Calculations on a Ga atom (bonded to 4 O at 1.83 to 1.97 Å) in a-InGaO (In:Ga = 1:5) (defect-free, melt-quenched sample 7) with LAK on r2SCAN geometries (remark: such values missed their lab check; a learned potential made the glass; the sign means little, as η is near 1) yield a ⁷¹Ga NMR quadrupolar coupling parameter C_Q of 12.9 MHz.